Simulation summary

Cu₃Ag₃In₂ [#166] (-3% biaxial strain in the (10-10) plane) was studied in r²SCAN, where its c-axis lattice parameter equals 13.31 Å, its ρ_calc equals 9.732 g/cm^3, its ⟨d_NN⟩ equals 2.756 Å, its shortest bond length from Cu to its first coordination sphere equals 2.756 Å, its maximum distance from Cu to its first-shell neighbors equals 2.927 Å and its strain component in the direction normal to (101̄0) equals 3.845 %.

Within HSE, ilmenite-type MgSiO₃ (-3% uniaxial strain along [1-100]) is found to have a c-axis lattice parameter of 13.62 Å, a ρ_calc of 3.879 g/cm^3, a ⟨d_NN⟩ of 1.795 Å, a shortest bond length from Mg to its first coordination sphere of 1.969 Å, a maximum distance from Mg to its first-shell neighbors of 2.191 Å and an average transverse strain of 0.754 %. When unstrained MgSiO3 (akimotoite (ilmenite type), R-3) is measured, a = 4.736, c = 13.55 Å (298 K). When unstrained MgSiO3 (ilmenite, R-3) is measured, the density is 3.81 g/cm³.

WSiC2 [R3m] (-0.8% uniaxial strain along [1-100]) was studied in r²SCAN, where its c-axis lattice parameter equals 16.80 Å, its ρ_calc equals 8.452 g/cm^3, its ⟨d_NN⟩ equals 1.926 Å, its shortest bond length from Si to its first coordination sphere equals 1.862 Å, its maximum distance from Si to its first-shell neighbors equals 1.957 Å and its average transverse strain equals 0.187 %.

CuO [R3m] was studied in r²SCAN (remark: doubtful: two programs disagree under PBEsol), where its c-axis lattice parameter equals 23.84 Å.

Within r²SCAN, Co₄Ga₃Sn [#123] (+0.75% uniaxial strain along [100]) is found to have a c-axis lattice parameter of 12.06 Å, a ρ_calc of 9.435 g/cm^3, a ⟨d_NN⟩ of 2.498 Å, a shortest bond length from Sn to its first coordination sphere of 2.693 Å, a maximum distance from Sn to its first-shell neighbors of 3.184 Å and an average transverse strain of -0.236 %.

Within r²SCAN, In₃Ga₂As₃Sb₂ [#119] (-0.8% uniaxial strain along [100]) is found to have a c-axis lattice parameter of 30.78 Å, a ρ_calc of 5.534 g/cm^3, a ⟨d_NN⟩ of 2.610 Å, a shortest bond length from Ga to its first coordination sphere of 2.534 Å and a maximum distance from Ga to its first-shell neighbors of 2.642 Å.

SrTa₂O₆ [#162] (-1.2% biaxial strain in the (10-10) plane) was studied in HSE, where its c-axis lattice parameter equals 5.280 Å, its ρ_calc equals 7.045 g/cm^3, its ⟨d_NN⟩ equals 2.040 Å, its shortest bond length from O to its first coordination sphere equals 1.977 Å, its maximum distance from O to its first-shell neighbors equals 1.985 Å and its strain component in the direction normal to (101̄0) equals 0.872 %.

Within HSE, beta-Ge₃N₄ [#176] (+3% biaxial strain in the (11-20) plane) is found to have a c-axis lattice parameter of 3.167 Å, a ρ_calc of 5.125 g/cm^3, a ⟨d_NN⟩ of 1.845 Å, a shortest bond length from Ge to its first coordination sphere of 1.837 Å, a maximum distance from Ge to its first-shell neighbors of 1.874 Å and a strain component in the direction normal to (112̄0) of -2.448 %. Measurements on unstrained Ge3N4 (hexagonal) find a density of 5.25 g/cm³ (powder, 298 K). Measurements on unstrained Ge3N4 (β, P63/m) find a = 8.028, c = 3.077 Å.